DFT results

compound; system; theory; remark; quadrupole coupling C_Q of ¹⁷O [MHz]; field-gradient asymmetry η
a-InGaZnO4 (low density, 4.75 g/cc); O atom (bonded to 2 Ga and 1 Zn at 1.84 to 2.04 Å), pristine, quenched model 2; DFT-r2SCAN; "such values missed their lab check; a learned potential made the glass"; 5.42; 0.33